Simulation summary

compound & symmetry & case & functional & remark & result \\
\hline
(2×1) oxygen-covered Mo(110) surface (½ ML in threefold sites) & - & reaction Ru(dmbd)(CO)3 → Ru(dmbd)(CO)2* + CO* (Ru(dmbd)(CO)3 = tricarbonyl(2,3-dimethylbutadiene)ruthenium), 1.12 nm² supercell, gas pressure 10 Pa & transition-state theory on r2SCAN+rVV10 & this method missed its lab check on sticking probabilities; includes a rearrangement of the surface; the product can fall back, so it assumes a further step that takes 1 s; the product is barely a minimum & log10 of the net rate per site in s⁻¹, ignoring competing reactions (150 °C) -2.1; log10 of the net rate per site in s⁻¹, ignoring competing reactions (250 °C) -1.5; log10 of the net rate per site in s⁻¹, ignoring competing reactions (350 °C) -1.2; log10 of the net rate per site in s⁻¹, ignoring competing reactions (450 °C) -1.8 \\
amorphous Ga-Zn-O with Ga:Zn = 1:1 & - & Zn atom (neighbours O at 1.84, 1.89 and 2.13 Å; nearest metal Ga at 2.72 Å; 2.14 Å from the defect) at an O vacancy holding one H (charge 0; as H on metal; the missing O was bonded to 2 Ga and 2 Zn; nearest metals Ga at 1.6 Å, Ga at 1.7 Å, Zn at 2.1 Å, Zn at 2.4 Å and Zn at 2.9 Å) & HSE06 on r2SCAN geometries & not checked against measurements; a learned potential made the glass; the isotropic part lacks core polarization; this form is never the stable one in HSE06 & isotropic ⁶⁷Zn hyperfine coupling 107 MHz; principal ⁶⁷Zn hyperfine value (smallest in size) 97.0 MHz; principal ⁶⁷Zn hyperfine value (middle in size) 100 MHz; principal ⁶⁷Zn hyperfine value (largest in size) 123 MHz \\
the gas-phase dissociative ionization e⁻ + GeHFCl2 → GeHCl2⁺ + F + 2 e⁻ & - & - & r2SCAN-D4//ωB97X-D3(BJ) & not checked against measurements & thermochemical threshold energy at 0 K 13.47 eV \\
gaseous AlH3(PH3) & - & name: trihydrido(phosphine)aluminium & CCSD(T)//ωB97X-D3(BJ) & not checked against measurements & vertical ionization energy 10.36 eV; adiabatic ionization energy 9.12 eV; adiabatic electron affinity (the anion is in loosely held pieces) 0.12 eV; anion vertical detachment energy (the anion is in loosely held pieces) 2.68 eV \\
monoclinic ZrO2 & #14 & point defect Ru_Zr, charge -2, atom: O with 3 Zr at 2.12 to 2.24 Å and 1 Ru at 2.34 Å, 2.3 Å from the defect & r2SCAN & - & Bader charge of O (ground state) -1.30 e; change in the Bader charge of O (from the perfect crystal) 0.06 e \\
lone Pt adatom at a step of Cu(100) whose edge runs along a close-packed row & - & - & r2SCAN+rVV10 & - & energy at the step's foot relative to the terrace -0.561 eV \\
CCHCHC(C)CHC(ads) → CCHCHCCHC(ads) + C(ads) on Ir(111) & - & - & rev-vdW-DF2 & the saddle is mainly another motion than the bond's breaking & C-C distance in the transition state (breaking bond) 2.71 Å; magnitude of the transition state's imaginary frequency (rigid slab) 120 cm-1; net Bader charge on the adsorbate in the transition state -1.18 e; zero-point correction to the forward barrier -0.06 eV \\
4H-SiC & #186 & interstitial As (As_i) diffusion, path: the lowest for long-range travel within one plane, charge +3 & PBEsol & not checked against measurements & migration barrier 1.51 eV; migration volume (positive if pressure raises the barrier) -10.1 Å³; slope of the migration barrier with tensile biaxial strain in the (001) plane 235 meV/%; slope of the migration barrier with tensile strain under uniaxial stress along [100] (minimum over orientations) 33 meV/%; slope of the migration barrier with tensile strain under uniaxial stress along [100] (maximum over orientations) 164 meV/% \\
the first transition state in the aqueous cleavage of the Si-O bond of Si(OH)2F-OSi(OH)3 (a cluster model of SiO2) by water (helped by HF) & - & 3 further explicit waters, etchant at 1 mol/L, associative path; at this point: Si-O forms & ωB97M-V/SMD//B3LYP-D4 & - & Si-O Wiberg bond order (bond to the leaving group) 0.70; intrinsic atomic orbital charge on the central Si 1.97 e; intrinsic atomic orbital charge on the leaving O -1.02 e; Si-O Wiberg bond order (forming bond) 0.22 \\
TiCl3* → TiCl2* + Cl* on the Al-terminated Al3Ti(110) surface & - & - & harmonic transition-state theory on optB88-vdW//rev-vdW-DF2 & the same calculation in rev-vdW-DF2 missed its lab check on barriers & log10 of the forward rate constant in s⁻¹ (200 °C) 9.0; log10 of the forward rate constant in s⁻¹ (300 °C) 9.7; log10 of the forward rate constant in s⁻¹ (400 °C) 10.2; log10 of the backward rate constant in s⁻¹ (300 °C, per site at unit coverages) 11.7 \\
the first transition state in the aqueous cleavage of the Si-Si bond of Si(SiH3)2(OH)-SiH3 (a cluster model of silicon) by HF2⁻ & - & 4 further explicit waters, etchant at 1 mol/L, associative path; at this point: Si-F forms and 2 H transfers & ωB97M-V/SMD//B3LYP-D4 & - & Si-Si Wiberg bond order (bond to the leaving group) 0.94; intrinsic atomic orbital charge on the central Si 0.64 e; intrinsic atomic orbital charge on the leaving Si 0.37 e; Si-F Wiberg bond order (forming bond) 0.18 \\
tetragonal (P42/nmc) HfO2 with Si on 12.5% of the cation sites, with the dopants filling adjacent cation planes in turn, normal to the polar phase's c axis & - & stress-free, Hf28Si4O64 cell & r2SCAN & not checked against measurements; the tetragonal cell is distorted, and is tetragonal only on average & mean optical permittivity 4.53 \\
process BeF(g) + e⁻ → Be(g) + F⁺(g) + 2e⁻ & - & - & B2GP-PLYP-D3(BJ)//ωB97X-D3(BJ) & not checked against measurements & thermochemical threshold energy at 0 K 23.24 eV \\
aniline adsorbed on GaN(0001), with OH on three in four of the top Ga atoms and H2O on the rest & - & coverage 0.95 × 10¹⁴ cm⁻², molecular state & RPBE-D3//r2SCAN+rVV10 & not checked against measurements; the slab has an unscreened polarization field; the surface is metastable, as it has a lower form; at best metastable, as a reacted form is lower in r2SCAN+rVV10 & adsorption energy (negative if bound) -0.65 eV \\
reaction Mo((CH3)3CN)2* → Mo((CH3)3CN)* + (CH3)3CN* on Si-terminated Mo3Si(110) & - & - & rev-vdW-DF2 & this method missed its lab check & activation barrier from the adsorbed reactant 1.20 eV \\
(101) face of α-cristobalite (SiO2) bearing 4.9 NH2 groups per square nanometer & - & reaction BuSH → SBu* + H* (by S-H scission, opening one of the surface's Si-O bonds; BuSH = butanethiol), surface cell area 1.63 nm² & r2SCAN+rVV10 & the slab has a lower form; the surface is metastable, as it has a lower form & length of the new H-O bond in the product 0.98 Å; length of the new S-Si bond in the product 2.16 Å \\